DFT results

Task: estimate the DFT (PBEsol) result for Nb2W3Co4 (P-3m1) (remark: doubtful: this method may have relaxed the cell to another structure than the given one).
Answer: lowest optical phonon at the zone centre (negative if imaginary) 57.81 cm⁻¹

Q: What does PET-MAD-S 1.6 (machine-learned potential) give for Zr2BTe (P63/mmc)?
A: The energy of formation is -1.00 eV/atom.

Task: estimate the r2SCAN meta-GGA result for PdP2S6 (Pmna).
Answer: hole mass (harmonic mean over directions) 0.872 m_e and highest zone-centre vibration of the computed cell 617.6 cm⁻¹

Q: What does DFT (PBEsol) give for MgBe2Se2S (Cc)?
A: The mean electron mass is 0.38 m_e.

Task: estimate the RPA@PBEsol result for MgSc2O (R3m) (remark: doubtful: it includes the strain energy of another functional's geometry).
Answer: energy of formation -1.49 eV/atom

Task: estimate the HSE06 hybrid DFT result for Ga7N2P2As3 (R3m) ((0001) in-plane biaxial strain of +0.75%).
Answer: volume 19.0 Å³/atom

Q: What does GW (G0W0 from HSE06) give for InAlPAs (Pmm2) (+1.5% uniaxial strain along [001], other dimensions held)?
A: The theoretical smallest direct gap is 1.810 eV.

Q: What does TM give for Ta2Mo3 (Fmmm)?
A: The volume is 16.4 Å³/atom.